Computed values

ordered MgSe0.5S0.5 (P3m1) by r²SCAN -> thermal pressure at 300 K (a) 0.98 MPa/K, thermal pressure at 300 K (b) 0.98 MPa/K, thermal pressure at 300 K (c) 0.78 MPa/K
delafossite AgInO2 (R-3m) by r²SCAN -> thermal pressure at 300 K (a) 2.3 MPa/K, thermal pressure at 300 K (b) 2.3 MPa/K, thermal pressure at 300 K (c) 2.3 MPa/K
ZnS (P3m1) by r²SCAN -> thermal pressure at 300 K (a) 1.7 MPa/K, thermal pressure at 300 K (b) 1.7 MPa/K, thermal pressure at 300 K (c) 1.7 MPa/K
strontium iridium phosphide SrIr2P2 (P3221) by r²SCAN -> thermal pressure at 300 K (a) 2.9 MPa/K, thermal pressure at 300 K (b) 2.9 MPa/K, thermal pressure at 300 K (c) 2.9 MPa/K
Mo2SeS3 (P3m1) by r2SCAN+rVV10 -> thermal pressure at 300 K (a) 1.8 MPa/K, thermal pressure at 300 K (b) 1.8 MPa/K, thermal pressure at 300 K (c) 0.60 MPa/K
orthorhombic VInO4 by r²SCAN -> thermal pressure at 300 K (a) 1.4 MPa/K, thermal pressure at 300 K (b) 0.92 MPa/K, thermal pressure at 300 K (c) 1.5 MPa/K
palmierite-type Sr3P2O8 by r²SCAN -> thermal pressure at 300 K (a) 4.4 MPa/K, thermal pressure at 300 K (b) 4.4 MPa/K, thermal pressure at 300 K (c) 4.1 MPa/K
calcium iridium germanide CaIr2Ge2 (I4/mmm) by r²SCAN -> thermal pressure at 300 K (a) 3.5 MPa/K, thermal pressure at 300 K (b) 3.5 MPa/K, thermal pressure at 300 K (c) 3.8 MPa/K
wurtzite CdSe by r2SCAN+rVV10 -> thermal pressure at 300 K (a) 0.52 MPa/K, thermal pressure at 300 K (b) 0.52 MPa/K, thermal pressure at 300 K (c) 0.49 MPa/K
strontium platinum oxide Sr4PtO6 (R-3c) by r²SCAN -> thermal pressure at 300 K (a) 3.6 MPa/K, thermal pressure at 300 K (b) 3.6 MPa/K, thermal pressure at 300 K (c) 3.7 MPa/K
CuHfSiAs (P4/nmm) by r²SCAN -> thermal pressure at 300 K (a) 4.5 MPa/K, thermal pressure at 300 K (b) 4.5 MPa/K, thermal pressure at 300 K (c) 4.0 MPa/K
LiBC (P63/mmc) by r²SCAN -> thermal pressure at 300 K (a) 1.7 MPa/K, thermal pressure at 300 K (b) 1.7 MPa/K, thermal pressure at 300 K (c) 4.4 MPa/K
chalcopyrite ZnSiAs2 by r²SCAN -> thermal pressure at 300 K (a) 1.6 MPa/K, thermal pressure at 300 K (b) 1.6 MPa/K, thermal pressure at 300 K (c) 1.3 MPa/K
dolomite-type SrSnB2O6 by r²SCAN -> thermal pressure at 300 K (a) 1.6 MPa/K, thermal pressure at 300 K (b) 1.6 MPa/K, thermal pressure at 300 K (c) 1.3 MPa/K
LaRhGe2 (Cmcm) by r²SCAN -> thermal pressure at 300 K (a) 3.2 MPa/K, thermal pressure at 300 K (b) 3.1 MPa/K, thermal pressure at 300 K (c) 3.1 MPa/K
yttrium bismuth oxide YBiO3 (R3c) by r²SCAN -> thermal pressure at 300 K (a) 0.05 MPa/K, thermal pressure at 300 K (b) 0.05 MPa/K, thermal pressure at 300 K (c) 0.50 MPa/K